formula & symmetry & system & theory & remark & result & lab value \\
\hline
Ti$_6$Ni$_2$N & #12 & - & r2SCAN meta-GGA & - & formation enthalpy -0.7 eV atom⁻¹ & - \\
Ba$_2$CuZn & #194 & - & r2SCAN+rVV10 & - & calculated bandgap energy 0.0 eV & - \\
MgGa$_2$SnAs$_4$ (1 1 0) surface & #82 & - & r2SCAN meta-GGA & may be polar & γ$_{surf}$ 0.7 J/m2 & - \\
Co7Pt & Fm-3m & dilute Ta solute & r2SCAN meta-GGA & - & ΔH$_{sol}$(Ta) -0.16 eV; solution enthalpy ΔH$_{sol}$ of Ta at the solid solubility limit 1.51 eV; change in crystal volume on incorporating a single tantalum impurity 5.9 Å³ & - \\
BaAg$_2$Sn$_2$ & #139 & - & r2SCAN meta-GGA & - & formation enthalpy -0.4 eV atom⁻¹ & - \\
Hf$_{14}$ZrVO$_{32}$ & #1 & - & r2SCAN meta-GGA & the magnetic order is undecided & total magnetic moment per atom 0.0 μ_B/atom & - \\
Hf2AgN & P63/mmc & - & HSE06 hybrid DFT & - & formation enthalpy -0.9 eV atom⁻¹ & - \\
PuAgIn & #187 & - & r2SCAN meta-GGA & - & ρ 11.13 g/cm^3; energy above the convex hull of competing phases -21 meV per atom; energy of cohesion 3.17 eV atom⁻¹; electronic density of states at the Fermi level N(E$_F$) 0.55 per eV per atom & - \\
B4 MgSe & - & - & HSE06+D3 & - & calculated direct band gap 3.81 eV; calculated fundamental gap including spin–orbit effects 3.70 eV; ρ 3.40 g/cm^3; energy above the convex hull of competing phases 87 meV per atom & MgSe (rock salt, Fm-3m): density 4.21 g/cm³; MgSe (zinc blende, F-43m): band gap 4.05 eV (300 K) \\
Ti$_4$NbN$_5$ & #87 & - & r2SCAN meta-GGA & - & total magnetic moment per atom 0.0 μ_B/atom & - \\
half-Heusler LaPtBi & - & - & r2SCAN meta-GGA & - & shear modulus 35 GPa; Young's modulus 93 GPa & - \\
La$_2$Sn$_2$O$_7$ (1 0 0) surface & #14 & - & r2SCAN meta-GGA & perhaps lowered by a distortion & γ$_{surf}$ 0.9 J/m2 & - \\